First-principles data

r2SCAN+rVV10 predicts that SnMoTe4 (space group P-6m2) (on the lattice of TiMoTe4) has an electronic density of states near the Fermi level (within about 0.2 eV) of 0.344 states/eV per atom.
MS-PBEl predicts that Ta5Cr (space group P4/mmm) has an electronic density of states near the Fermi level (within about 0.2 eV) of 1.232 states/eV per atom.
HSE predicts that BaPdP2 (space group Cmcm) has an electronic density of states near the Fermi level (within about 0.2 eV) of 0.273 states/eV per atom.
r²SCAN gives Ta2V3 (space group Fmmm) (at 8 GPa) an electronic density of states near the Fermi level (within about 0.2 eV) of 1.246 states/eV per atom.
LDA gives Cd3S2Se (space group Immm) an electronic density of states near the Fermi level (within about 0.2 eV) of 0.201 states/eV per atom.
HSE predicts that SrNi2As2 (space group P-3m1) has an electronic density of states near the Fermi level (within about 0.2 eV) of 0.448 states/eV per atom.
BEEF-vdW predicts that HfZrTiTe6 (space group P3m1) has an electronic density of states near the Fermi level (within about 0.2 eV) of 0.389 states/eV per atom.
optB88-vdW gives CaZnSn (space group P63/mmc) an electronic density of states near the Fermi level (within about 0.2 eV) of 0.202 states/eV per atom.
r2SCAN+SOC predicts that L12 NbCo3 (space group Pm-3m) has an electronic density of states near the Fermi level (within about 0.2 eV) of 0.757 states/eV per atom.
r²SCAN gives Sc4Ir3 (space group R-3m) an electronic density of states near the Fermi level (within about 0.2 eV) of 0.585 states/eV per atom.
GGA-PBEsol predicts that PdRuF6 (space group R-3) (-0.5% biaxial strain in the (0001) plane) (remark: doubtful: two programs disagree under PBEsol) has an electronic density of states near the Fermi level (within about 0.2 eV) of 0.751 states/eV per atom.
GGA-PBEsol gives Ni2Ga2Sn (space group P-3m1) (-4.5% biaxial strain in the (0001) plane, other dimensions held) an electronic density of states near the Fermi level (within about 0.2 eV) of 0.235 states/eV per atom, a strain-induced change in total energy of 59.32 meV/atom and an average in-plane stress (σxx + σyy)/2 (tensile > 0) of -15.88 GPa.
HISS gives Zr2CuH2 (space group I4/mmm) (on the lattice of Zr2PdH2) (remark: doubtful: it relaxed to a cell whose proportions differ from the given one's by over 8%) an electronic density of states near the Fermi level (within about 0.2 eV) of 0.270 states/eV per atom.
GGA-PBEsol predicts that Fe2GaB2 (space group Cmmm) has an electronic density of states near the Fermi level (within about 0.2 eV) of 0.480 states/eV per atom, a degree of spin polarisation around EF of -10.04 %, an arithmetic mean of the Voigt and Reuss shear moduli of 94.76 GPa, a Young's modulus (Voigt–Reuss–Hill average) of 249.1 GPa, a largest local magnetic moment (spin contribution) of 1.246 Bohr magnetons and an isotropic Poisson ratio (VRH) of 0.315.
HSE gives ZnYSn2 (space group I4/mmm) an electronic density of states near the Fermi level (within about 0.2 eV) of 0.332 states/eV per atom and an avg. Fermi velocity vF of 9.696 10⁵ m/s.
HSE gives Ir2CuZn (space group P4mm) (+1.5% uniaxial strain along [100]) an electronic density of states near the Fermi level (within about 0.2 eV) of 0.477 states/eV per atom, an avg. Fermi velocity vF of 4.893 10⁵ m/s, a strain-induced change in total energy of 2.905 meV/atom and a uniaxial stress σ (positive in tension) of 4.366 GPa.